Calculated properties

Task: estimate the binary-encounter-Bethe (BEB) theory on G0W0 levels//ωB97X-D3(BJ) result for gaseous Zr(OEt)4 (name: tetraethoxozirconium) (remark: not checked against measurements).
Answer: total cross section for ionization by electron impact at 10 eV 0.0692 Å², total cross section for ionization by electron impact at 12 eV 1.29 Å², total cross section for ionization by electron impact at 15 eV 4.55 Å², total cross section for ionization by electron impact at 20 eV 12.3 Å², total cross section for ionization by electron impact at 30 eV 23.6 Å² and total cross section for ionization by electron impact at 50 eV 33.4 Å²

Q: What does binary-encounter-Bethe (BEB) theory on G0W0 levels//ωB97X-D3(BJ) give for gaseous YCl2(NEtMe) (name: dichloro(ethylmethylamido)yttrium) (remark: not checked against measurements)?
A: The total cross section for ionization by electron impact at 10 eV is 0.203 Å², the total cross section for ionization by electron impact at 12 eV is 0.949 Å², the total cross section for ionization by electron impact at 15 eV is 3.99 Å², the total cross section for ionization by electron impact at 20 eV is 9.30 Å², the total cross section for ionization by electron impact at 30 eV is 16.4 Å² and the total cross section for ionization by electron impact at 50 eV is 22.0 Å².

Task: estimate the binary-encounter-Bethe (BEB) theory on G0W0 levels//ωB97X-D3(BJ) result for gaseous AlMe2(SH) (name: dimethyl(sulfanyl)aluminium) (remark: not checked against measurements).
Answer: total cross section for ionization by electron impact at 10 eV 0.0124 Å², total cross section for ionization by electron impact at 12 eV 0.781 Å², total cross section for ionization by electron impact at 15 eV 2.53 Å², total cross section for ionization by electron impact at 20 eV 6.11 Å², total cross section for ionization by electron impact at 30 eV 10.7 Å² and total cross section for ionization by electron impact at 50 eV 13.7 Å²

Q: What does binary-encounter-Bethe (BEB) theory on G0W0 levels//ωB97X-D3(BJ) give for gaseous FeI2(CO)4 (name: tetracarbonyldiiodoiron) (remark: not checked against measurements)?
A: The total cross section for ionization by electron impact at 10 eV is 0.651 Å², the total cross section for ionization by electron impact at 12 eV is 2.70 Å², the total cross section for ionization by electron impact at 15 eV is 5.67 Å², the total cross section for ionization by electron impact at 20 eV is 10.2 Å², the total cross section for ionization by electron impact at 30 eV is 17.7 Å² and the total cross section for ionization by electron impact at 50 eV is 23.7 Å².

Q: What does binary-encounter-Bethe (BEB) theory on G0W0 levels//ωB97X-D3(BJ) give for gaseous Mo(NtBu)Br (name: bromo(tert-butylimido)molybdenum) (remark: not checked against measurements)?
A: The total cross section for ionization by electron impact at 10 eV is 0.388 Å², the total cross section for ionization by electron impact at 12 eV is 1.80 Å², the total cross section for ionization by electron impact at 15 eV is 4.82 Å², the total cross section for ionization by electron impact at 20 eV is 10.3 Å², the total cross section for ionization by electron impact at 30 eV is 17.5 Å² and the total cross section for ionization by electron impact at 50 eV is 22.9 Å².

Q: What does binary-encounter-Bethe (BEB) theory on Hartree-Fock orbitals with an ωB97M-V threshold give for gaseous S(NMe2)2 (name: bis(dimethylamido)sulfur) (remark: not checked against measurements)?
A: The total cross section for ionization by electron impact at 10 eV is 0.420 Å², the total cross section for ionization by electron impact at 12 eV is 1.26 Å², the total cross section for ionization by electron impact at 15 eV is 2.76 Å², the total cross section for ionization by electron impact at 20 eV is 6.57 Å², the total cross section for ionization by electron impact at 30 eV is 12.5 Å² and the total cross section for ionization by electron impact at 50 eV is 17.6 Å².

Q: What does binary-encounter-Bethe (BEB) theory on Hartree-Fock orbitals with an ωB97M-V threshold give for gaseous RuH2 (name: ruthenium dihydride) (remark: not checked against measurements)?
A: The total cross section for ionization by electron impact at 10 eV is 0.349 Å², the total cross section for ionization by electron impact at 12 eV is 0.919 Å² and the total cross section for ionization by electron impact at 15 eV is 2.26 Å².

Task: estimate the binary-encounter-Bethe (BEB) theory on G0W0 levels//ωB97X-D3(BJ) result for gaseous BaI2 (name: barium diiodide) (remark: not checked against measurements; too low, as an outer core shell is left out).
Answer: total cross section for ionization by electron impact at 10 eV 1.32 Å², total cross section for ionization by electron impact at 12 eV 4.46 Å², total cross section for ionization by electron impact at 15 eV 8.30 Å², total cross section for ionization by electron impact at 20 eV 12.4 Å², total cross section for ionization by electron impact at 30 eV 16.5 Å² and total cross section for ionization by electron impact at 50 eV 17.6 Å²

Task: estimate the binary-encounter-Bethe (BEB) theory on Hartree-Fock orbitals with an ωB97M-V threshold result for gaseous MgH(OEt) (name: ethoxohydridomagnesium) (remark: not checked against measurements).
Answer: total cross section for ionization by electron impact at 10 eV 0.0628 Å², total cross section for ionization by electron impact at 12 eV 0.545 Å², total cross section for ionization by electron impact at 15 eV 1.67 Å², total cross section for ionization by electron impact at 20 eV 3.95 Å², total cross section for ionization by electron impact at 30 eV 7.15 Å² and total cross section for ionization by electron impact at 50 eV 9.71 Å²

Task: estimate the binary-encounter-Bethe (BEB) theory on G0W0 levels//ωB97X-D3(BJ) result for gaseous Ti(NCO)(NMe2)3 (name: tris(dimethylamido)(isocyanato)titanium) (remark: not checked against measurements).
Answer: total cross section for ionization by electron impact at 10 eV 0.617 Å², total cross section for ionization by electron impact at 12 eV 1.99 Å², total cross section for ionization by electron impact at 15 eV 4.94 Å², total cross section for ionization by electron impact at 20 eV 12.3 Å², total cross section for ionization by electron impact at 30 eV 23.2 Å² and total cross section for ionization by electron impact at 50 eV 32.3 Å²

Q: What does binary-encounter-Bethe (BEB) theory on G0W0 levels//ωB97X-D3(BJ) give for gaseous Sn(OH)(iPr-amd) (name: (N,N'-diisopropylacetamidinato)(hydroxo)tin) (remark: not checked against measurements)?
A: The total cross section for ionization by electron impact at 10 eV is 0.719 Å², the total cross section for ionization by electron impact at 12 eV is 1.92 Å², the total cross section for ionization by electron impact at 15 eV is 5.17 Å², the total cross section for ionization by electron impact at 20 eV is 12.5 Å², the total cross section for ionization by electron impact at 30 eV is 23.0 Å² and the total cross section for ionization by electron impact at 50 eV is 31.5 Å².

Q: What does binary-encounter-Bethe (BEB) theory on G0W0 levels//ωB97X-D3(BJ) give for gaseous MoOCl (name: chlorooxomolybdenum) (remark: not checked against measurements)?
A: The total cross section for ionization by electron impact at 10 eV is 0.137 Å², the total cross section for ionization by electron impact at 12 eV is 0.514 Å², the total cross section for ionization by electron impact at 15 eV is 1.86 Å², the total cross section for ionization by electron impact at 20 eV is 4.23 Å², the total cross section for ionization by electron impact at 30 eV is 7.18 Å² and the total cross section for ionization by electron impact at 50 eV is 9.49 Å².

Q: What does binary-encounter-Bethe (BEB) theory on Hartree-Fock orbitals with an ωB97M-V threshold give for gaseous Rh(NH2)(OAc)2 (name: bis(acetato)(amido)rhodium) (remark: not checked against measurements; its ionization threshold is unsure)?
A: The total cross section for ionization by electron impact at 10 eV is 0.157 Å² and the total cross section for ionization by electron impact at 12 eV is 0.449 Å².

Q: What does binary-encounter-Bethe (BEB) theory on G0W0 levels//ωB97X-D3(BJ) give for gaseous SnCl2(NMe2)2 (name: dichlorobis(dimethylamido)tin) (remark: not checked against measurements)?
A: The total cross section for ionization by electron impact at 10 eV is 0.288 Å², the total cross section for ionization by electron impact at 12 eV is 1.01 Å², the total cross section for ionization by electron impact at 15 eV is 3.88 Å², the total cross section for ionization by electron impact at 20 eV is 10.1 Å², the total cross section for ionization by electron impact at 30 eV is 19.0 Å² and the total cross section for ionization by electron impact at 50 eV is 26.0 Å².

Task: estimate the binary-encounter-Bethe (BEB) theory on Hartree-Fock orbitals with an ωB97M-V threshold result for gaseous RhI (name: rhodium monoiodide) (remark: not checked against measurements; its ionization threshold is unsure).
Answer: total cross section for ionization by electron impact at 10 eV 0.878 Å² and total cross section for ionization by electron impact at 12 eV 2.27 Å²

Q: What does binary-encounter-Bethe (BEB) theory on G0W0 levels//ωB97X-D3(BJ) give for gaseous RhH (name: rhodium monohydride) (remark: not checked against measurements)?
A: The total cross section for ionization by electron impact at 10 eV is 0.396 Å², the total cross section for ionization by electron impact at 12 eV is 1.26 Å², the total cross section for ionization by electron impact at 15 eV is 2.63 Å², the total cross section for ionization by electron impact at 20 eV is 4.36 Å², the total cross section for ionization by electron impact at 30 eV is 6.30 Å² and the total cross section for ionization by electron impact at 50 eV is 7.59 Å².